Compound	Space group	Case	Theory	Surface energy [J/m²]
PdGa3Sn	P21/m	(010) surface, 5.8 Å film	PET-MAD-S 1.6 (machine-learned potential)	0.70